Q: What does B3LYP-D4/C-PCM with no outer waters give for the [Rh(NO3)(H2O)5]²⁺ complex in water (octahedral, singlet, ligand bound by 1 O; ligand, in any protonation state: nitrate)?
A: The highest vibrational wavenumber in the harmonic approximation is 3759 1/cm.